DFT results

Crystal, Space group, Case, experiment, Method, Remark, Surface energy per unit area [J/m^2]
LiMg2Pt, Fm-3m, "(110) facet, 4.5 Å thick layer", -, DFT-PBE, doubtful: it includes the strain energy of another functional's geometry, 1.03
TaVO5, P21/m, "(001) facet, 12.4 Å thick layer", -, MS2, doubtful: it includes the strain energy of another functional's geometry, 0.68
rock-salt zirconium nitride, Fm-3m, "(001) facet, 11.4 Å thick layer", -, PET-MAD-S 1.6 (machine-learned potential), -, 1.43
Nb4As3P, Cm, "(010) surface, 3.4 Å film", -, DFT-PBEsol, -, 2.08
AgRhO2, P63/mmc, "(10-10) facet, 7.9 Å thick layer", -, DFT-PBEsol, -, 1.15
Pb2SnSe3, P-3m1, "(11-20) facet, 8.6 Å thick layer", -, vdW-DF-cx, doubtful: it includes the strain energy of another functional's geometry, 0.49
CoPtNi, Imm2, "(010) facet, 7.3 Å thick layer", -, PET-OMat-S (machine-learned potential), -, 2.27
rock-salt scandium nitride, -, "(001) facet, 6.8 Å thick layer", -, DFT-PBE, -, 1.19
AgTlSe, Pnma, "(010) facet, 9.4 Å thick layer", -, PET-OMAD-S (machine-learned potential), -, 0.31
TiGeSi, Fdd2, "(100) facet, 4.9 Å thick layer", -, DFT-PBE, -, 1.13
Cd2Zn3S4Se, R3m, "(11-20) surface, 4.0 Å film", -, PET-OMat-S+D3(BJ) (machine-learned potential), -, 0.47
potassium phosphide, P63/mmc, "(0001) facet, 20.3 Å thick layer", -, DFT-PBE, -, 0.21
TaWN2, Imm2, "(100) facet, 5.8 Å thick layer", -, DFT-PBEsol, -, 2.69
titanium dioxide, Pnma, "(001) facet, 13.5 Å thick layer", "TiO2 (rutile, P42/mnm): mean surface energy = 2.2 J/m² (anhydrous surface)", optB88-vdW, doubtful: it includes the strain energy of another functional's geometry, 0.82
orthorhombic stannous fluoride, -, "(001) facet, 12.4 Å thick layer", -, DFT-PBEsol, -, 0.11
Be2MnCo, Fm-3m, "(110) facet, 3.7 Å thick layer", -, DFT-PBEsol, -, 2.69